First-principles data

DFT-HSE06 predicts that Al vacancy (V_{Al}) diffusion in rhombohedral lanthanum aluminate (triply negative) (remark: In 80 sites r2SCAN's value is 7.30 eV, so it may not be converged with the cell's size; r2SCAN's value in the smaller cell, where this and the later corrections are taken, differs from the larger cell's by 0.25 eV; not checked against measurements) has a 1NN hop barrier (d = 3.79 Å) of 7.29 eV.

DFT-HSE06 gives diffusion of interstitial Cr in zinc-blende ZnSe (doubly positive, unpaired electrons: 4) (remark: this method missed its lab check) a 3D migration barrier of 0.76 eV.

RPA+ on r2SCAN's orbitals predicts that diffusion of interstitial Ni in rock-salt magnesium oxide (net charge 0) (remark: this method missed its lab check) has a 3D migration barrier of 0.51 eV.

DFT-r2SCAN predicts that diffusion of interstitial Ag in diamond-cubic silicon (singly positive) has a 3D migration barrier of 0.36 eV.